First-principles data

We ran HSE06 (our DFT code, unrelaxed, k points: 2, spin: True, spin orbit: False) on Sb substituting for Si in atomic layer 2 of the interface between amorphous Ti0.50Si0.50 and Si (site 4, coordinated by 3 Ti and 2 Si, sample 11) and found that its segregation energy from the bulk is -2.01 eV and its shift of the electron barrier is -0.104 eV. We ran BEEF-vdW (VASP, free layers: 4, k points: 12, layers: 6, spin orbit: False) on atomic oxygen on a Tc monolayer on W/Tc(0001) at a strain of +7.5% and found that its O adsorption energy at 1/4 ML is -3.72 eV and its upright O vibration at 1/4 ML is 435 cm⁻¹. When a Σ5(210) grain boundary in Cu (second structure) with C at interstitial site 2 and O substituted at the loose site is calculated with r²SCAN (our DFT code, on a learned potential's structure, coarse mesh), the segregation energy per defect is -0.87 eV and the boundary energy is 0.11 J/m². We ran r²SCAN (VASP, relaxed, k points: 4) on the Se dopant occupying Si site 1 in layer 3 of an amorphous Ti0.33(Si,Ge)0.67 contact to Si0.5Ge0.5 (3 Ge and 1 Si nearest neighbors, sample 4) and found that its segregation energy from the bulk is -1.18 eV, its shift of the electron barrier is -0.552 eV and its volume added by the dopant is 5.46 Å³. When Rh Σ11(113) with H_i at GB site 1 is calculated with r²SCAN (VASP, on a learned potential's structure, cutoff ev: 450, mesh ang: 32, semicore: True), the segregation energy per defect is -0.18 eV. When P for Si in plane 1 (site 3, with 2 Ti, 1 Ge and 2 Si as neighbours) at a contact of amorphous Ti0.62(Si,Ge)0.38 on Si0.5Ge0.5, sample 1 is calculated with HSE06 + spin-orbit coupling, the segregation energy from the bulk is -1.39 eV and the shift of the electron barrier is -0.205 eV. We ran r2SCAN on the Al dopant occupying Si site 1 in layer 5 of an amorphous Ti0.33(Si,Ge)0.67 contact to Si0.5Ge0.5 (1 Ge and 3 Si nearest neighbors, sample 4) and found that its volume added by the dopant is 3.31 Å³, its energy left once the dopant is taken out is 0.00037 eV and its volume change left once the dopant is taken out, in size is 0.17 Å³. We ran the mean of r²SCAN and BEEF-vdW on atomic oxygen on a +5.5% strained Cu(111) surface and found that its O adsorption energy at 1/4 ML is -1.81 eV, its O adsorption energy from 1/4 to 1/2 ML is -0.7 eV, its O adsorption energy from 1/2 to 1 ML is 0.71 eV, its change in work function at 1/4 ML is 1 eV and its energy of swapping the top two layers under oxygen is 0.00 eV/atom. We ran r²SCAN (VASP, relaxed, arrangements: 3, test path: True) on the O–Si⁴⁺–O hop of B around site 126 (∠Si–O–Si = 162° and 131°) in a-SiO2 with one VO and found that its migration barrier is 2.45 eV. When atomic oxygen on a Re monolayer on Os/Re(0001) at a strain of -1% is calculated with BEEF-vdW (VASP), the O adsorption energy at 1/4 ML is -3.39 eV and the upright O vibration at 1/4 ML is 539 cm⁻¹. We ran r²SCAN (VASP, unrelaxed, k points: 4) on substitutional As on Ge site 5 (5 Ti, 1 Ge and 1 Si neighbors) in the amorphous Ti0.33(Si,Ge)0.67 contact film on Si0.5Ge0.5 (sample 2) and found that its segregation energy from the bulk is -1.05 eV and its shift of the electron barrier is -0.053 eV. When a Σ7 twist (111) grain boundary in Cu with its roomy atom taken out and S for its tight atom is calculated with LDA (CP2K, on a learned potential's structure), the specific resistance is 0.373 fΩ m². When a Σ5(310) GB in Cu with interstitial C at site 1 is calculated with r²SCAN (our DFT code, on a learned potential's structure, mesh ang: 32), the segregation energy per defect is -0.61 eV. We ran HSE06 on Si migration along O-Si⁴⁺-O in amorphous SiO2 (model A, around site 12, Si-O-Si angles 123° and 154°) and found that its energy change in the hop is 1.45 eV. We ran PET-MAD (a learned potential) on oxygen on the (110) face of niobium after a 1-langmuir dose of O2 at 350 K and found that its adsorption energy of the last O atoms is -5.87 eV and its mean O adsorption energy is -5.86 eV. We ran r2SCAN on substitutional B on Ge site 6 (7 Ti, 1 Ge and 1 Si neighbors) in the amorphous Ti0.50(Si,Ge)0.50 contact film on Si0.5Ge0.5 (sample 4) and found that its volume added by the dopant is -0.228 Å³, its energy left once the dopant is taken out is -0.00081 eV and its volume change left once the dopant is taken out, in size is 0.71 Å³. When Mo Σ11(113) with S_i at GB site 2 is calculated with r²SCAN (our DFT code, on a learned potential's structure, lead ang: 27, mesh ang: 28, transmission mesh ang: 130), the specific resistance is 1.030 fΩ m². We ran LDA (CP2K, on a learned potential's structure) on a Σ13(320) grain boundary in Cu with C at interstitial site 2 and S at the roomy substitutional site and found that its specific resistance is 0.918 fΩ m². When CO2 leaving F2(HO)Si-OCOF is calculated with B3LYP-D4 (Psi4), the reaction energy is -1.017 eV. We ran r²SCAN (VASP, relaxed, k points: 4) on C in a void of the film (site 3, with 1 Ti and 3 Si as neighbours) at a contact of amorphous Ti0.50Si0.50 on Si, sample 1 and found that its segregation energy from the bulk is -0.08 eV, its shift of the electron barrier is 0.018 eV and its volume added by the dopant is 5.32 Å³. When O* on +4%-strained Pt/Pt/Zn(0001) is calculated with BEEF-vdW (Quantum ESPRESSO, free layers: 3, k points: 12, layers: 7), the O adsorption energy at 1/4 ML is -0.87 eV. When atomic oxygen on a +5% strained Re(0001) surface is calculated with r²SCAN (VASP), the O adsorption energy at 1/4 ML is -4.06 eV, the O adsorption energy from 1/4 to 1/2 ML is -3.94 eV and the O adsorption energy from 1/2 to 1 ML is -3.45 eV. When the Σ3 twist (110) molybdenum grain boundary with an impurity O atom occupying interstice 1 is calculated with r2SCAN, the segregation energy per defect is -1.61 eV, the boundary energy is -0.52 J/m², the excess volume is 0.312 Å and the specific resistance is 1.157 fΩ m². When an oxygen adlayer on Hf(0001) with the second metal layer replaced by Zr is calculated with the mean of r²SCAN and BEEF-vdW, the O adsorption energy at 1/4 ML is -6.32 eV, the upright O vibration at 1/4 ML is 426 cm⁻¹ and the energy of swapping the top two layers under oxygen is 0.053 eV/atom. We ran HSE06 + spin-orbit coupling on B for Si in plane 4 (site 2, with 4 Si as neighbours) at a contact of amorphous Ti0.50Si0.50 on Si, sample 10 and found that its segregation energy from the bulk is -0.6 eV and its shift of the electron barrier is 0.930 eV. When the Si-doped W Σ3(112) GB (substitution at the open site) is calculated with r²SCAN (our DFT code, on a learned potential's structure, mesh ang: 24), the segregation energy per defect is -0.23 eV and the boundary energy is 0.56 J/m². We ran CCSD(T) (PySCF, basis: cc-pV(T+d)Z) on the reaction in which AlH inserts into the bond between H3C and SiH2CH3 and found that its insertion barrier is 132.77 kJ/mol. When the O–Si(IV)–O jump of nitrogen around site 59 (∠Si–O–Si = 133° and 174°) in model A of amorphous SiO2 strained by +4.5% is calculated with HSE06 (VASP, on relaxed structures, arrangements: 3), the energy change in the hop is 1.16 eV. When a (11-24) grain boundary in ruthenium with oxygen occupying interstitial position 2 is calculated with PET-MAD (a learned potential, grain ang: 18, relaxed ang: 13), the segregation energy per defect is -1.04 eV and the excess volume is 0.507 Å. When O2 on a monolayer of Pt on Ir(111), bare is calculated with r²SCAN (VASP), the O2 dissociation barrier is 0.37 eV, the O2 dissociative adsorption energy is -1.36 eV and the work function before O2 arrives is 5.60 eV. When a GB in Ru with boundary plane (20-21) is calculated with r2SCAN, the boundary energy is 1.014 J/m², the excess volume is 0.103 Å and the specific resistance is 0.479 fΩ m². We ran r2SCAN on S substituting for Si in atomic layer 1 of the interface between amorphous Ti0.50Si0.50 and Si (site 2, coordinated by 2 Ti and 3 Si, sample 13) and found that its volume added by the dopant is 6.33 Å³, its energy left once the dopant is taken out is 0.00015 eV and its volume change left once the dopant is taken out, in size is 0.41 Å³.